We ran GGA-PBEsol on BaPb3Se3S (I4/mmm) (remark: doubtful: the cell and its end members may not have kept one structure) and found that its enthalpy of mixing ΔH_mix from the P4/mmm end members BaPb3S4 and BaPb3Se4 is 12.96 meV per atom. We ran vdW-DF2 on Ba2Pb6Se5S3 (I4/mmm) (remark: doubtful: it includes the strain energy of another functional's geometry) and found that its enthalpy of mixing ΔH_mix from the P4/mmm end members BaPb3S4 and BaPb3Se4 is 11.64 meV per atom.